DFT results

According to PBE+D3(BJ), LaIn3 [Pm-3m] (+3% uniaxial strain along [110]) has a mean atomic volume of 26.8 Å³ per atom.
At the PET-OMat-S (machine-learned potential) level, Hf2Ni3S2 [R-3m] shows a formation enthalpy of -0.55 eV/atom.